DFT results

Task: estimate the HSE06 on r2SCAN+rVV10 geometries result for a polar o-phase (Pca21) Hf0.5Zr0.5O2 (111) film with 2 layers of metal ions and vacuum on both sides (Ps along c, interleaved Hf and Zr atomic layers, H⁺(ads) on the negative surface and OH⁻(ads) on the positive, 1 each per 45 Å² cell) (remark: not checked against measurements; sensitive to the arrangement of H; the k-mesh can miss a band edge).
Answer: χ (bulk CBM, P⁺ surface) 2.01 eV and electron affinity of the P− face measured from the bulk EC 1.60 eV

Task: estimate the one-shot HSE06 on r2SCAN+rVV10 orbitals and geometries result for a polar o-phase (Pca21) ZrO2 (101) film with 8 layers of metal ions and vacuum on both sides (polar direction [001], 1×2 periodicity, adsorbed F⁻ (positive face) and F substituting for lattice O (negative face), each at 3 per 74 Å² cell) (remark: not checked against measurements; the k-mesh can miss a band edge).
Answer: χ (bulk CBM, P⁺ surface) 2.91 eV and electron affinity of the P− face measured from the bulk EC 1.72 eV

Task: estimate the r2SCAN+rVV10 result for an unsupported (101) nanosheet comprising 5 cationic layers of t-HfO2 (P42/nmc) (Miller indices referred to a 3.6 × 3.6 × 5.2 Å cell, 1 NH3 adsorbed per 45 Å² surface cell on each side) (remark: not checked against measurements; it may have no barrier to the lower form; sensitive to the arrangement of H; only metastable; the k-mesh can miss a band edge).
Answer: average bulk-based EA of the two surfaces 1.11 eV